At the r²SCAN level, a Mo dopant on a Nb site in Ti-Nb-W-Al compound TiNbWAl<sub>9</sub> (Cm, no. 8) (1 in 5) shows a substitution energy E<sub>sub</sub> of 0.54 eV.

At the N12-SX level, a two-dimensional structure of TeO<sub>3</sub> (C2/m, no. 12) (2 layers) shows a valence band maximum below the vacuum level of 10.54 eV.

At the r²SCAN level, a Cd dopant on an In site in delafossite AgInO<sub>2</sub> (R-3m, no. 166) (1 in 7) (remark: doubtful) shows a total spin moment per cell of 1 μ_B.

At the LDA level, a two-dimensional structure of copper tin chloride (Cu<sub>2</sub>SnCl<sub>6</sub>) (R3, no. 146) (1 layer) shows a valence band maximum below the vacuum level of 6.29 eV.

At the r2SCAN+D4 level, the (111) surface of PaO2 (Fm-3m) (12.5 Å film) shows a DOS near E<sub>F</sub> (about ±0.2 eV) of 0.885 states/eV per atom.

According to r²SCAN, a (110) thin film of barium gold antimonide (Ba<sub>2</sub>AuSb) (about 12 Å thick (on the ordered crystal's own axes), with As for the outermost Sb) has an electron affinity χ of 2.24 eV.

At the r²SCAN level, a neutral missing Ba atom in BaAu<sub>2</sub>GeSn (P4/nmm, no. 129) (30-atom cell) shows a mean outward NN displacement Δr around the defect of -0.038 Å and a max. displacement of host atoms of 0.106 Å.

According to vdW-DF-cx, iridium palladium telluride (IrPd<sub>2</sub>Te<sub>6</sub>) (P-31m, no. 162) has a DOS near E<sub>F</sub> (about ±0.4 eV) of 0.428 states/eV per atom.

According to r2SCAN+SOC, the (110) surface of Sc3Ru2Al (P4/mmm) (6.9 Å film) has a DOS near E<sub>F</sub> (about ±0.2 eV) of 0.783 states/eV per atom.

According to GGA-PBEsol, the Sr-Rh compound SrRh<sub>2</sub> (P6<sub>3</sub>/mmc, no. 194) has a theoretical E<sub>gap</sub> of 0.00 eV. In the lab, SrRh2 (C15, Fd-3m) shows a band gap of 0 eV (a metal, no gap).

At the N12 level, a (100) slab of Mn-Co-Ni compound MnCoNi<sub>2</sub> (I4/mmm, no. 139) (5.2 Å film) (remark: doubtful: it includes the strain energy of another functional's geometry) shows a surface energy γ of 2.52 J m-2.

At the r²SCAN level, ordered V<sub>6</sub>Mo<sub>0.5</sub>W<sub>0.5</sub> (P-1, no. 2) shows a crystal density of 7.745 g/cm3, a mean nearest-neighbour (NN) spacing of 2.573 Å, an a of 4.990 Å, a b of 6.567 Å, a unit-cell parameter c of 6.576 Å and a mean bond length at the Mo site for 8-fold coordination of 2.595 Å.